Relaxed structures from a DFT study of these cases:
- a 2-atom Ta cluster on bare NiAl(110)
- a single Ta adatom on bare NiAl(110)
- a 3-atom Ta cluster on bare NiAl(110)
- a 4-atom Ta cluster on bare NiAl(110)

They can include metastable forms and reference structures, such as a clean host or a free molecule. Learned potentials proposed many of the starting structures, and made any amorphous part.

A slab (Al32Ni32Ta), relaxed in r2SCAN+rVV10 with the first 32 atoms held:
65
Lattice="11.4299 0 0 -5.7149 8.0822 0 0 0 24.6" pbc="T T F"
Al 1.429 0 2
Al 4.286 0 2
Al 7.144 0 2
Al 10.001 0 2
Ni 0 2.021 2
Ni 2.858 2.021 2
Ni 5.715 2.021 2
Ni 8.572 2.021 2
Al -1.429 4.041 2
Al 1.429 4.041 2
Al 4.286 4.041 2
Al 7.144 4.041 2
Ni -2.858 6.062 2
Ni 0 6.062 2
Ni 2.858 6.062 2
Ni 5.715 6.062 2
Ni 0 0 4.021
Ni 2.858 0 4.021
Ni 5.715 0 4.021
Ni 8.572 0 4.021
Al -1.429 2.021 4.021
Al 1.429 2.021 4.021
Al 4.286 2.021 4.021
Al 7.144 2.021 4.021
Ni -2.858 4.041 4.021
Ni 0 4.041 4.021
Ni 2.858 4.041 4.021
Ni 5.715 4.041 4.021
Al -4.286 6.062 4.021
Al -1.429 6.062 4.021
Al 1.429 6.062 4.021
Al 4.286 6.062 4.021
Al 1.429 0.001 6.013
Al 4.286 0.013 6.026
Al 7.144 0 6.013
Ni -0.002 2.018 6.014
Ni 2.851 2.045 6.039
Ni 5.722 2.045 6.039
Ni 8.575 2.018 6.014
Al -1.429 4.042 6.019
Al 1.392 4.041 5.99
Al 7.181 4.041 5.99
Ni 2.851 6.038 6.039
Ni 5.722 6.038 6.039
Ni -2.855 6.065 6.014
Ni -0.002 6.064 6.014
Al 4.286 8.07 6.026
Al 4.286 4.042 6.183
Ni 0.031 0.025 7.922
Ni 8.542 0.025 7.923
Ni -2.817 4.042 7.937
Ni -0.041 4.041 7.937
Ni -2.888 8.058 7.922
Ni 0.03 8.058 7.923
Al 4.286 1.911 8.107
Al 10.001 2.015 8.127
Ni 2.591 4.042 8.077
Ni 5.982 4.042 8.077
Al -1.429 6.068 8.127
Al 4.286 6.172 8.107
Al 1.406 1.991 8.165
Al 7.167 1.991 8.164
Al -4.263 6.093 8.165
Al 1.406 6.093 8.164
Ta 4.286 4.042 9.629

A slab (Al32Ni32Ta), relaxed in RPBE with the first 32 atoms held:
65
Lattice="11.4299 0 0 -5.7149 8.0822 0 0 0 24.6" pbc="T T F"
Al 1.429 0 2
Al 4.286 0 2
Al 7.144 0 2
Al 10.001 0 2
Ni 0 2.021 2
Ni 2.858 2.021 2
Ni 5.715 2.021 2
Ni 8.572 2.021 2
Al -1.429 4.041 2
Al 1.429 4.041 2
Al 4.286 4.041 2
Al 7.144 4.041 2
Ni -2.858 6.062 2
Ni 0 6.062 2
Ni 2.858 6.062 2
Ni 5.715 6.062 2
Ni 0 0 4.021
Ni 2.858 0 4.021
Ni 5.715 0 4.021
Ni 8.572 0 4.021
Al -1.429 2.021 4.021
Al 1.429 2.021 4.021
Al 4.286 2.021 4.021
Al 7.144 2.021 4.021
Ni -2.858 4.041 4.021
Ni 0 4.041 4.021
Ni 2.858 4.041 4.021
Ni 5.715 4.041 4.021
Al -4.286 6.062 4.021
Al -1.429 6.062 4.021
Al 1.429 6.062 4.021
Al 4.286 6.062 4.021
Al 1.429 0.001 6.092
Al 4.286 0.014 6.102
Al 7.144 0 6.093
Ni -0.004 2.016 6.08
Ni 2.854 2.043 6.109
Ni 5.719 2.043 6.109
Ni 8.576 2.016 6.08
Al -1.429 4.042 6.101
Al 1.398 4.041 6.077
Al 7.174 4.041 6.078
Ni 2.854 6.04 6.109
Ni 5.719 6.04 6.109
Ni -2.854 6.066 6.08
Ni -0.004 6.066 6.08
Al 4.286 8.069 6.102
Al 4.286 4.042 6.258
Ni 0.023 0.017 8.07
Ni 8.55 0.017 8.07
Ni -2.814 4.042 8.09
Ni -0.044 4.042 8.09
Ni -2.88 8.066 8.07
Ni 0.023 8.066 8.07
Al 4.286 1.943 8.259
Al 1.401 1.989 8.323
Al 7.171 1.989 8.323
Al 10.001 2.012 8.286
Ni 2.608 4.042 8.252
Ni 5.965 4.042 8.252
Al -4.259 6.094 8.323
Al -1.429 6.071 8.286
Al 1.401 6.094 8.323
Al 4.286 6.14 8.259
Ta 4.286 4.042 9.884

A slab (Al32Ni32Ta2, net moment 0.2 μB), relaxed in r2SCAN+rVV10 with the first 32 atoms held:
66
Lattice="11.4299 0 0 -5.7149 8.0822 0 0 0 24.6" pbc="T T F"
Al 1.429 0 2
Al 4.286 0 2
Al 7.144 0 2
Al 10.001 0 2
Ni 0 2.021 2
Ni 2.858 2.021 2
Ni 5.715 2.021 2
Ni 8.572 2.021 2
Al -1.429 4.041 2
Al 1.429 4.041 2
Al 4.286 4.041 2
Al 7.144 4.041 2
Ni -2.858 6.062 2
Ni 0 6.062 2
Ni 2.858 6.062 2
Ni 5.715 6.062 2
Ni 0 0 4.021
Ni 2.858 0 4.021
Ni 5.715 0 4.021
Ni 8.572 0 4.021
Al -1.429 2.021 4.021
Al 1.429 2.021 4.021
Al 4.286 2.021 4.021
Al 7.144 2.021 4.021
Ni -2.858 4.041 4.021
Ni 0 4.041 4.021
Ni 2.858 4.041 4.021
Ni 5.715 4.041 4.021
Al -4.286 6.062 4.021
Al -1.429 6.062 4.021
Al 1.429 6.062 4.021
Al 4.286 6.062 4.021
Ni 0.075 2.02 5.937
Ni 8.493 2.021 5.961
Al 7.135 4.048 6.033
Al -1.426 4.07 6.007
Ni -2.862 6.068 6.044
Ni 0.002 6.061 6.042
Ni 2.852 6.056 6.044
Ni 5.716 6.063 6.043
Al 1.42 8.077 6.033
Al 4.288 8.054 6.007
Al 4.292 0.008 6.064
Ni 2.853 2.021 6.056
Ni 5.735 2.021 6.062
Al 1.423 4.043 6.064
Al 4.292 4.034 6.064
Al -4.291 8.08 6.063
Al -1.4 2.021 7.702
Ni 2.842 0.044 7.975
Ni 5.77 0.04 7.977
Ni 2.843 3.998 7.975
Ni 5.77 4.002 7.976
Ni -2.861 4.131 7.99
Ni 2.855 7.993 7.992
Ni -0.07 4.089 8.062
Ni 5.647 8.036 8.059
Al 1.322 2.022 8.23
Al 4.308 2.021 8.157
Al 1.42 6.034 8.155
Al 4.291 5.972 8.169
Al -4.295 6.09 8.154
Al -1.426 6.152 8.169
Al 7.33 2.021 8.366
Ta 9.816 0.757 9.908
Ta -1.624 3.278 9.908

A slab (Al32Ni32Ta2, net moment 0.3 μB), relaxed in r2SCAN+rVV10 with the first 32 atoms held:
66
Lattice="11.4299 0 0 -5.7149 8.0822 0 0 0 24.6" pbc="T T F"
Al 1.429 0 2
Al 4.286 0 2
Al 7.144 0 2
Al 10.001 0 2
Ni 0 2.021 2
Ni 2.858 2.021 2
Ni 5.715 2.021 2
Ni 8.572 2.021 2
Al -1.429 4.041 2
Al 1.429 4.041 2
Al 4.286 4.041 2
Al 7.144 4.041 2
Ni -2.858 6.062 2
Ni 0 6.062 2
Ni 2.858 6.062 2
Ni 5.715 6.062 2
Ni 0 0 4.021
Ni 2.858 0 4.021
Ni 5.715 0 4.021
Ni 8.572 0 4.021
Al -1.429 2.021 4.021
Al 1.429 2.021 4.021
Al 4.286 2.021 4.021
Al 7.144 2.021 4.021
Ni -2.858 4.041 4.021
Ni 0 4.041 4.021
Ni 2.858 4.041 4.021
Ni 5.715 4.041 4.021
Al -4.286 6.062 4.021
Al -1.429 6.062 4.021
Al 1.429 6.062 4.021
Al 4.286 6.062 4.021
Ni 8.5 2.021 5.935
Ni 0.078 2.021 5.963
Al 1.439 4.047 6.028
Al -1.432 4.069 6.007
Ni -2.859 6.061 6.042
Ni 0.006 6.067 6.044
Ni 2.856 6.064 6.042
Ni 5.72 6.055 6.043
Al -4.277 8.076 6.029
Al 4.283 8.055 6.007
Al 4.28 0.008 6.064
Ni 2.837 2.02 6.061
Ni 5.718 2.021 6.054
Al 4.279 4.033 6.064
Al 7.151 4.043 6.067
Al 1.436 8.081 6.067
Al 9.965 2.021 7.706
Ni 2.797 0.039 7.976
Ni 5.727 0.044 7.975
Ni 2.796 4.001 7.977
Ni 5.725 3.997 7.974
Ni 0.012 4.134 7.984
Ni 5.725 7.986 7.982
Ni -2.779 4.086 8.066
Ni 2.935 8.039 8.068
Al 4.26 2.02 8.156
Al 7.242 2.021 8.215
Al 4.281 5.971 8.168
Al 7.155 6.027 8.153
Al 1.44 6.096 8.155
Al -1.433 6.152 8.167
Al 1.235 2.019 8.381
Ta 10.236 0.762 9.909
Ta -1.196 3.28 9.909

A slab (Al32Ni32Ta2), relaxed in RPBE with the first 32 atoms held:
66
Lattice="11.4299 0 0 -5.7149 8.0822 0 0 0 24.6" pbc="T T F"
Al 1.429 0 2
Al 4.286 0 2
Al 7.144 0 2
Al 10.001 0 2
Ni 0 2.021 2
Ni 2.858 2.021 2
Ni 5.715 2.021 2
Ni 8.572 2.021 2
Al -1.429 4.041 2
Al 1.429 4.041 2
Al 4.286 4.041 2
Al 7.144 4.041 2
Ni -2.858 6.062 2
Ni 0 6.062 2
Ni 2.858 6.062 2
Ni 5.715 6.062 2
Ni 0 0 4.021
Ni 2.858 0 4.021
Ni 5.715 0 4.021
Ni 8.572 0 4.021
Al -1.429 2.021 4.021
Al 1.429 2.021 4.021
Al 4.286 2.021 4.021
Al 7.144 2.021 4.021
Ni -2.858 4.041 4.021
Ni 0 4.041 4.021
Ni 2.858 4.041 4.021
Ni 5.715 4.041 4.021
Al -4.286 6.062 4.021
Al -1.429 6.062 4.021
Al 1.429 6.062 4.021
Al 4.286 6.062 4.021
Ni 0.056 2.021 6.006
Ni 8.511 2.021 6.03
Al 1.423 0 6.147
Al 4.291 0.007 6.146
Ni 2.854 2.021 6.12
Ni 5.726 2.021 6.115
Al 1.423 4.042 6.147
Al 4.291 4.035 6.147
Al 7.135 4.045 6.105
Al -1.425 4.065 6.087
Ni -2.861 6.066 6.116
Ni 0.001 6.061 6.112
Ni 2.854 6.057 6.116
Ni 5.716 6.063 6.112
Al 1.42 8.078 6.105
Al 4.29 8.059 6.087
Al -1.403 2.021 7.859
Ni 2.841 0.05 8.132
Ni 5.785 0.054 8.131
Ni 2.841 3.993 8.133
Ni 5.786 3.988 8.131
Ni -2.874 4.131 8.131
Ni 2.841 7.993 8.132
Ni -0.061 4.087 8.233
Ni 5.655 8.037 8.233
Al 4.315 2.021 8.311
Al 1.419 6.031 8.302
Al 4.294 5.968 8.323
Al -4.296 6.093 8.302
Al -1.421 6.156 8.323
Al 1.33 2.021 8.404
Al 7.345 2.021 8.644
Ta 9.781 0.75 10.108
Ta -1.651 3.29 10.108

A slab (Al32Ni32Ta3, net moment 0.9 μB), relaxed in r2SCAN+rVV10 with the first 32 atoms held:
67
Lattice="11.4299 0 0 -5.7149 8.0822 0 0 0 24.6" pbc="T T F"
Al 1.429 0 2
Al 4.286 0 2
Al 7.144 0 2
Al 10.001 0 2
Ni 0 2.021 2
Ni 2.858 2.021 2
Ni 5.715 2.021 2
Ni 8.572 2.021 2
Al -1.429 4.041 2
Al 1.429 4.041 2
Al 4.286 4.041 2
Al 7.144 4.041 2
Ni -2.858 6.062 2
Ni 0 6.062 2
Ni 2.858 6.062 2
Ni 5.715 6.062 2
Ni 0 0 4.021
Ni 2.858 0 4.021
Ni 5.715 0 4.021
Ni 8.572 0 4.021
Al -1.429 2.021 4.021
Al 1.429 2.021 4.021
Al 4.286 2.021 4.021
Al 7.144 2.021 4.021
Ni -2.858 4.041 4.021
Ni 0 4.041 4.021
Ni 2.858 4.041 4.021
Ni 5.715 4.041 4.021
Al -4.286 6.062 4.021
Al -1.429 6.062 4.021
Al 1.429 6.062 4.021
Al 4.286 6.062 4.021
Al 1.423 0.001 6.044
Al 4.292 0.001 6.044
Al 7.156 0.021 6.029
Al 9.989 0.021 6.029
Ni 0.005 2.029 6.035
Ni 2.857 2.001 6.03
Ni 5.71 2.029 6.035
Ni 8.573 2.052 6.036
Al -1.403 4.046 6.04
Al 1.444 4.034 6.035
Al 4.271 4.034 6.035
Al 7.119 4.046 6.041
Ni -2.857 6.061 6.024
Ni 0.038 6.069 5.993
Ni 2.857 6.065 6.025
Ni 5.677 6.069 5.993
Ni 5.767 0.03 7.942
Ni 11.378 0.029 7.942
Ni 8.572 0.008 7.951
Ni 0.07 4.025 8.039
Ni 2.857 4.026 7.96
Ni 5.643 4.026 8.04
Ni -2.855 4.052 8.022
Al -1.292 6.09 8.02
Al 7.007 6.089 8.02
Ni -2.858 8.027 8.027
Al 1.457 6.068 8.145
Al 4.258 6.068 8.145
Al 1.443 1.992 8.155
Al 4.271 1.992 8.155
Al 7.148 2.012 8.151
Al 9.998 2.011 8.151
Ta -1.507 4.252 10.07
Ta 7.222 4.25 10.069
Ta -2.859 6.423 10.121

A slab (Al32Ni32Ta3), relaxed in r2SCAN+rVV10 with the first 32 atoms held:
67
Lattice="11.4299 0 0 -5.7149 8.0822 0 0 0 24.6" pbc="T T F"
Al 1.429 0 2
Al 4.286 0 2
Al 7.144 0 2
Al 10.001 0 2
Ni 0 2.021 2
Ni 2.858 2.021 2
Ni 5.715 2.021 2
Ni 8.572 2.021 2
Al -1.429 4.041 2
Al 1.429 4.041 2
Al 4.286 4.041 2
Al 7.144 4.041 2
Ni -2.858 6.062 2
Ni 0 6.062 2
Ni 2.858 6.062 2
Ni 5.715 6.062 2
Ni 0 0 4.021
Ni 2.858 0 4.021
Ni 5.715 0 4.021
Ni 8.572 0 4.021
Al -1.429 2.021 4.021
Al 1.429 2.021 4.021
Al 4.286 2.021 4.021
Al 7.144 2.021 4.021
Ni -2.858 4.041 4.021
Ni 0 4.041 4.021
Ni 2.858 4.041 4.021
Ni 5.715 4.041 4.021
Al -4.286 6.062 4.021
Al -1.429 6.062 4.021
Al 1.429 6.062 4.021
Al 4.286 6.062 4.021
Ni 0.021 2.033 5.936
Al 7.124 0.003 6.008
Ni 2.882 2.023 5.999
Ni 5.733 2.025 6.049
Ni 8.531 2.037 5.99
Al -1.398 4.071 6.044
Al 7.104 4.052 5.995
Ni -2.872 6.077 6.023
Ni 0.003 6.056 6.048
Ni 2.858 6.068 6.033
Ni 5.707 6.069 6.024
Al -1.419 8.078 6.046
Al 1.417 4.055 6.09
Al 4.288 4.052 6.06
Al -4.311 8.08 6.093
Al 4.319 8.08 6.065
Al -1.427 2.064 7.842
Ni -2.937 4.158 7.879
Ni 2.803 8.009 7.927
Ni 2.918 0.005 7.967
Ni 5.745 0.01 7.958
Al 1.515 2.001 7.972
Ni 2.89 4.045 7.991
Ni 5.752 4.051 7.965
Al 4.336 2.032 8.14
Al 1.426 6.031 8.165
Al -4.316 6.14 8.16
Al -1.415 6.076 8.186
Al 4.307 6.056 8.181
Ni -0.064 0.091 8.327
Al 7.235 2.023 8.317
Ni 0.01 4.027 8.26
Ta 9.379 0.706 10.035
Ta -2.245 3.38 10.036
Ta 0.024 2.267 10.154

A slab (Al32Ni32Ta3), relaxed in r2SCAN+rVV10 with the first 32 atoms held:
67
Lattice="11.4299 0 0 -5.7149 8.0822 0 0 0 24.6" pbc="T T F"
Al 1.429 0 2
Al 4.286 0 2
Al 7.144 0 2
Al 10.001 0 2
Ni 0 2.021 2
Ni 2.858 2.021 2
Ni 5.715 2.021 2
Ni 8.572 2.021 2
Al -1.429 4.041 2
Al 1.429 4.041 2
Al 4.286 4.041 2
Al 7.144 4.041 2
Ni -2.858 6.062 2
Ni 0 6.062 2
Ni 2.858 6.062 2
Ni 5.715 6.062 2
Ni 0 0 4.021
Ni 2.858 0 4.021
Ni 5.715 0 4.021
Ni 8.572 0 4.021
Al -1.429 2.021 4.021
Al 1.429 2.021 4.021
Al 4.286 2.021 4.021
Al 7.144 2.021 4.021
Ni -2.858 4.041 4.021
Ni 0 4.041 4.021
Ni 2.858 4.041 4.021
Ni 5.715 4.041 4.021
Al -4.286 6.062 4.021
Al -1.429 6.062 4.021
Al 1.429 6.062 4.021
Al 4.286 6.062 4.021
Ni -2.878 6.048 5.936
Al 9.992 0.003 6.047
Ni 0.015 2.005 6.024
Ni 2.866 2.015 6.022
Ni 5.714 2.013 6.033
Ni 8.57 2.023 6.045
Al -1.46 4.011 6.044
Al 1.468 4.03 5.994
Ni 0.038 6.045 5.989
Ni 2.839 6.057 6.049
Ni 5.692 6.059 6
Al 1.448 8.079 6.009
Al 1.455 0.002 6.093
Al 4.251 0.002 6.068
Al 4.285 4.031 6.06
Al 7.156 4.026 6.091
Al -1.432 6.017 7.843
Ni 5.767 0.071 7.928
Ni 0.079 3.924 7.876
Ni 2.819 4.03 7.964
Ni 5.682 4.036 7.991
Al 7.06 6.079 7.974
Ni 2.827 8.07 7.959
Ni 5.656 8.076 7.968
Al 4.237 6.048 8.14
Al 1.459 1.941 8.161
Al 4.265 2.026 8.182
Al 7.147 2.049 8.165
Al 9.987 2.005 8.185
Ni -2.868 4.055 8.263
Al 1.338 6.057 8.315
Ni -2.79 7.991 8.343
Ta -0.621 4.696 10.034
Ta -0.806 7.375 10.036
Ta -2.884 5.818 10.16

A slab (Al32Ni32Ta3), relaxed in RPBE with the first 32 atoms held:
67
Lattice="11.4299 0 0 -5.7149 8.0822 0 0 0 24.6" pbc="T T F"
Al 1.429 0 2
Al 4.286 0 2
Al 7.144 0 2
Al 10.001 0 2
Ni 0 2.021 2
Ni 2.858 2.021 2
Ni 5.715 2.021 2
Ni 8.572 2.021 2
Al -1.429 4.041 2
Al 1.429 4.041 2
Al 4.286 4.041 2
Al 7.144 4.041 2
Ni -2.858 6.062 2
Ni 0 6.062 2
Ni 2.858 6.062 2
Ni 5.715 6.062 2
Ni 0 0 4.021
Ni 2.858 0 4.021
Ni 5.715 0 4.021
Ni 8.572 0 4.021
Al -1.429 2.021 4.021
Al 1.429 2.021 4.021
Al 4.286 2.021 4.021
Al 7.144 2.021 4.021
Ni -2.858 4.041 4.021
Ni 0 4.041 4.021
Ni 2.858 4.041 4.021
Ni 5.715 4.041 4.021
Al -4.286 6.062 4.021
Al -1.429 6.062 4.021
Al 1.429 6.062 4.021
Al 4.286 6.062 4.021
Al 1.426 0.001 6.125
Al 4.289 0.001 6.125
Al 7.154 0.02 6.106
Al 9.991 0.02 6.106
Ni 0.005 2.026 6.098
Ni 2.857 2.006 6.093
Ni 5.71 2.026 6.098
Ni 8.573 2.05 6.104
Al -1.406 4.048 6.119
Al 1.442 4.037 6.116
Al 4.274 4.037 6.116
Al 7.122 4.048 6.12
Ni -2.857 6.063 6.093
Ni 0.028 6.069 6.065
Ni 2.858 6.067 6.091
Ni 5.687 6.069 6.065
Ni 5.766 0.03 8.091
Ni 8.572 0.012 8.099
Ni 11.379 0.03 8.091
Ni 2.857 4.029 8.112
Ni 0.074 4.027 8.195
Ni 5.64 4.027 8.196
Ni -2.856 4.051 8.16
Al -1.309 6.082 8.183
Al 7.024 6.082 8.183
Ni -2.857 8.04 8.185
Al 1.446 1.994 8.307
Al 4.269 1.994 8.307
Al 7.148 2.022 8.303
Al 9.996 2.022 8.303
Al 1.457 6.072 8.297
Al 4.258 6.072 8.297
Ta -1.512 4.239 10.297
Ta 7.228 4.237 10.295
Ta -2.858 6.434 10.351

A slab (Al32Ni32Ta4), relaxed in r2SCAN+rVV10 with the first 32 atoms held:
68
Lattice="11.4299 0 0 -5.7149 8.0822 0 0 0 24.6" pbc="T T F"
Al 1.429 0 2
Al 4.286 0 2
Al 7.144 0 2
Al 10.001 0 2
Ni 0 2.021 2
Ni 2.858 2.021 2
Ni 5.715 2.021 2
Ni 8.572 2.021 2
Al -1.429 4.041 2
Al 1.429 4.041 2
Al 4.286 4.041 2
Al 7.144 4.041 2
Ni -2.858 6.062 2
Ni 0 6.062 2
Ni 2.858 6.062 2
Ni 5.715 6.062 2
Ni 0 0 4.021
Ni 2.858 0 4.021
Ni 5.715 0 4.021
Ni 8.572 0 4.021
Al -1.429 2.021 4.021
Al 1.429 2.021 4.021
Al 4.286 2.021 4.021
Al 7.144 2.021 4.021
Ni -2.858 4.041 4.021
Ni 0 4.041 4.021
Ni 2.858 4.041 4.021
Ni 5.715 4.041 4.021
Al -4.286 6.062 4.021
Al -1.429 6.062 4.021
Al 1.429 6.062 4.021
Al 4.286 6.062 4.021
Ni -2.855 6.061 5.938
Al 1.439 0.022 6.048
Al 4.287 0.01 6.035
Al 9.979 0.013 6.022
Ni 5.715 2.021 6.034
Al 1.448 4.029 6.03
Al 7.139 4.032 6.031
Ni 0.029 6.051 5.997
Ni 2.859 6.061 6.048
Ni 5.684 6.075 5.998
Ni 0 2.02 6.054
Ni 2.87 2.016 6.068
Ni 8.559 2.027 6.065
Al -1.436 4.021 6.05
Al 4.299 4.044 6.064
Al 1.417 8.079 6.063
Al -4.269 6.052 7.887
Al -1.435 6.074 7.896
Ni 5.683 0.02 8.02
Ni 11.368 0.01 7.983
Ni 0.055 4.033 8.004
Ni 5.752 4.02 8.027
Ni 2.868 4.069 7.97
Ni 2.852 8.052 7.968
Ni 2.91 0.077 8.091
Ni 8.512 3.959 8.079
Al 1.428 2.037 8.186
Al 7.13 1.972 8.184
Al 10 2.003 8.182
Al 4.301 2.064 8.184
Al 4.331 6.047 8.193
Al 1.394 6.074 8.181
Ta -1.333 4.505 10.023
Ta -4.464 7.587 10.022
Ta 7.611 5.081 10.332
Ta -1.995 6.998 10.343

A slab (Al32Ni32Ta4), relaxed in r2SCAN+rVV10 with the first 32 atoms held:
68
Lattice="11.4299 0 0 -5.7149 8.0822 0 0 0 24.6" pbc="T T F"
Al 1.429 0 2
Al 4.286 0 2
Al 7.144 0 2
Al 10.001 0 2
Ni 0 2.021 2
Ni 2.858 2.021 2
Ni 5.715 2.021 2
Ni 8.572 2.021 2
Al -1.429 4.041 2
Al 1.429 4.041 2
Al 4.286 4.041 2
Al 7.144 4.041 2
Ni -2.858 6.062 2
Ni 0 6.062 2
Ni 2.858 6.062 2
Ni 5.715 6.062 2
Ni 0 0 4.021
Ni 2.858 0 4.021
Ni 5.715 0 4.021
Ni 8.572 0 4.021
Al -1.429 2.021 4.021
Al 1.429 2.021 4.021
Al 4.286 2.021 4.021
Al 7.144 2.021 4.021
Ni -2.858 4.041 4.021
Ni 0 4.041 4.021
Ni 2.858 4.041 4.021
Ni 5.715 4.041 4.021
Al -4.286 6.062 4.021
Al -1.429 6.062 4.021
Al 1.429 6.062 4.021
Al 4.286 6.062 4.021
Al 7.21 0 5.941
Al 9.935 0.001 5.941
Ni -0.03 2.014 6.04
Ni 5.745 2.015 6.038
Ni 8.573 2.066 6.031
Ni 2.857 6.017 6.031
Ni 0.03 6.069 6.04
Ni 5.685 6.068 6.037
Al 1.423 0 6.058
Al 4.292 0.001 6.059
Ni 2.857 1.99 6.053
Al 1.43 4.013 6.052
Al 4.284 4.013 6.051
Al -1.43 4.069 6.052
Al 7.146 4.07 6.051
Ni -2.857 6.093 6.052
Ni 5.937 0.002 7.849
Ni 5.493 8.08 7.849
Ni 8.572 0 7.919
Ni 2.857 0 8.031
Ni 0 4.041 7.959
Ni 2.859 4.002 8.016
Ni 5.715 4.041 7.957
Ni -2.859 4.081 8.016
Al 1.388 2.024 8.135
Al 4.328 2.022 8.134
Al -1.388 6.059 8.135
Al 7.101 6.06 8.134
Al 7.174 2.055 8.162
Al 9.972 2.054 8.162
Al 1.458 6.029 8.162
Al 4.256 6.028 8.162
Ta 0.742 0.003 9.989
Ta -0.742 8.08 9.989
Ta 2.859 1.349 10.413
Ta -2.859 6.733 10.413

A slab (Al32Ni32Ta4), relaxed in r2SCAN+rVV10 with the first 32 atoms held:
68
Lattice="11.4299 0 0 -5.7149 8.0822 0 0 0 24.6" pbc="T T F"
Al 1.429 0 2
Al 4.286 0 2
Al 7.144 0 2
Al 10.001 0 2
Ni 0 2.021 2
Ni 2.858 2.021 2
Ni 5.715 2.021 2
Ni 8.572 2.021 2
Al -1.429 4.041 2
Al 1.429 4.041 2
Al 4.286 4.041 2
Al 7.144 4.041 2
Ni -2.858 6.062 2
Ni 0 6.062 2
Ni 2.858 6.062 2
Ni 5.715 6.062 2
Ni 0 0 4.021
Ni 2.858 0 4.021
Ni 5.715 0 4.021
Ni 8.572 0 4.021
Al -1.429 2.021 4.021
Al 1.429 2.021 4.021
Al 4.286 2.021 4.021
Al 7.144 2.021 4.021
Ni -2.858 4.041 4.021
Ni 0 4.041 4.021
Ni 2.858 4.041 4.021
Ni 5.715 4.041 4.021
Al -4.286 6.062 4.021
Al -1.429 6.062 4.021
Al 1.429 6.062 4.021
Al 4.286 6.062 4.021
Ni 2.884 2.025 5.941
Ni -0.036 2.001 6.008
Ni 5.734 2.025 6.002
Al 1.409 4.044 6.001
Ni -0.003 6.065 6.035
Ni 2.839 6.054 6.046
Ni 5.711 6.07 6.039
Al -4.256 8.064 6.03
Al 4.245 8.075 5.996
Al 7.142 0.008 6.058
Ni 8.584 2.035 6.053
Al -1.419 4.04 6.061
Al 4.293 4.056 6.06
Al 7.143 4.053 6.069
Ni -2.852 6.061 6.071
Al -1.437 8.072 6.054
Al 1.502 2.026 7.872
Ni 5.659 8.06 7.882
Ni 8.597 0.048 7.964
Al 4.327 1.989 7.966
Ni -2.827 4.027 7.977
Ni 0.046 4.088 8.025
Ni 2.772 4.155 8.005
Ni -0.003 8.068 7.982
Al 7.143 2.022 8.145
Ni 5.712 4.041 8.087
Ni -2.845 8.034 8.121
Al -1.413 6.048 8.184
Al 7.132 6.047 8.194
Al 1.423 6.136 8.185
Al 4.281 6.1 8.169
Al -1.335 2.055 8.271
Ta 0.799 0.678 10.015
Ta 4.012 3.714 10.021
Ta 1.415 3.23 10.239
Ta 3.227 1.287 10.358

A slab (Al32Ni32Ta4, net moment 1.2 μB), relaxed in r2SCAN+rVV10 with the first 32 atoms held:
68
Lattice="11.4299 0 0 -5.7149 8.0822 0 0 0 24.6" pbc="T T F"
Al 1.429 0 2
Al 4.286 0 2
Al 7.144 0 2
Al 10.001 0 2
Ni 0 2.021 2
Ni 2.858 2.021 2
Ni 5.715 2.021 2
Ni 8.572 2.021 2
Al -1.429 4.041 2
Al 1.429 4.041 2
Al 4.286 4.041 2
Al 7.144 4.041 2
Ni -2.858 6.062 2
Ni 0 6.062 2
Ni 2.858 6.062 2
Ni 5.715 6.062 2
Ni 0 0 4.021
Ni 2.858 0 4.021
Ni 5.715 0 4.021
Ni 8.572 0 4.021
Al -1.429 2.021 4.021
Al 1.429 2.021 4.021
Al 4.286 2.021 4.021
Al 7.144 2.021 4.021
Ni -2.858 4.041 4.021
Ni 0 4.041 4.021
Ni 2.858 4.041 4.021
Ni 5.715 4.041 4.021
Al -4.286 6.062 4.021
Al -1.429 6.062 4.021
Al 1.429 6.062 4.021
Al 4.286 6.062 4.021
Ni 0.03 2 6
Ni 2.857 2.009 6.027
Ni 5.685 2 6
Ni 8.572 2.044 6.01
Al -1.413 4.047 6.035
Al 1.431 4.044 6.031
Al 4.284 4.044 6.032
Al 7.128 4.047 6.036
Ni -2.858 6.047 6.039
Ni -0.008 6.073 6.032
Ni 2.858 6.064 6.032
Ni 5.723 6.073 6.032
Al -4.269 8.069 6.033
Al -1.445 8.069 6.033
Al 1.434 8.076 6.053
Al 4.28 8.076 6.053
Ni 2.857 4.016 7.944
Al -1.329 2.056 7.991
Al 7.044 2.056 7.991
Ni 8.572 4.012 8.004
Ni 0.039 4.053 7.956
Ni 5.676 4.053 7.957
Ni -5.667 8.053 8.014
Ni -2.858 8.056 7.963
Ni -0.048 8.053 8.015
Al 1.43 6.016 8.141
Al 4.285 6.016 8.141
Al 1.445 2.007 8.152
Al 4.27 2.007 8.152
Al -1.434 6.03 8.182
Al 7.149 6.03 8.182
Ni 2.858 8.028 8.159
Ta 7.103 0.306 10.073
Ta 10.042 0.307 10.074
Ta 8.572 2.582 10.132
Ta 8.573 0.903 12.105
